DFT results

rVV10 gives monoclinic PbCdBr2I2 in C2/m, no. 12 ([010]–[001] shear strain: +2.25%) a lowest optical phonon at the zone centre (negative if imaginary) of 29.45 cm⁻¹.
r2SCAN+SOC predicts that rhombohedral Lu2InSe in R-3m, no. 166 (fixed Sc2InSe cell) has a density of states within about 0.2 eV of the Fermi level of 0.394 states/eV per atom and a mean Fermi velocity of 5.714 10⁵ m/s.
r2SCAN meta-GGA predicts that orthorhombic Ni5Al in Cmmm, no. 65 has a density of states within about 0.2 eV of the Fermi level of 0.751 states/eV per atom, a spin polarisation near the Fermi level of -51.88 % and a largest spin moment on one atom of 0.527 μB.
HSEsol gives rhombohedral Zr2VW in R-3m, no. 166 a volume of 18.4 Å³ per atom.
DFT-LDA gives hexagonal LaNiAs in P63/mmc, no. 194 a formation energy of -1.11 eV per atom.
HSE06 hybrid DFT predicts that trigonal Hg3Cd5S5Se3 in P3m1, no. 156 has a computed smallest direct gap of 0.774 eV.
HSE06 hybrid DFT predicts that orthorhombic Fe2Rh4SnPb in Cmmm, no. 65 has a formation energy of -0.48 eV per atom.
DFT (PBEsol) predicts that monoclinic Be2Si2PSb3 in C2, no. 5 (remark: doubtful) has a static dielectric constant of 14.0.
HSE06 hybrid DFT predicts that orthorhombic TaMo3Au2 in Amm2, no. 38 has a volume of 16.3 Å³ per atom.
WC gives orthorhombic Ge3HfO8 in Cmmm, no. 65 a computed smallest direct gap of 1.917 eV.
r2SCAN meta-GGA predicts that orthorhombic Sn2PbSiO8 in Imm2, no. 44 has a hole mass (harmonic mean over directions) of 1.510 m_e.
DFT-LDA gives Ti2Ag in I4/mmm (-1% uniaxial strain along [100]) (remark: without LO-TO splitting) a highest zone-center phonon of 294 cm⁻¹.
r2SCAN meta-GGA predicts that tetragonal LaNi2Ge2 in I4/mmm, no. 139 has a density of 7.696 g/cm³, a mean distance to the nearest neighbour of 2.548 Å, a lattice constant a of 4.184 Å, a lattice constant c of 9.897 Å and a mean distance from the Ni site to its 4 nearest neighbours of 2.376 Å. When it is measured, a = 4.187, c = 9.918 Å (CeAl2Ga2 type).
sX-LDA gives triclinic LiCdInSe3 in P1, no. 1 a volume of 25.8 Å³ per atom.
PET-OMat-S (machine-learned potential) predicts that tetragonal Sc3CoIn2 in P4/mmm, no. 123 ((110)-plane biaxial strain: +1.2%) has a lowest optical phonon at the zone centre (negative if imaginary) of 69.15 cm⁻¹.
DD-r2SCANH predicts that orthorhombic ZrGeO4 (zirconium orthogermanate) in Cmmm, no. 65 (uniaxially strained by -0.75% along [100]) has a computed band gap of 3.81 eV.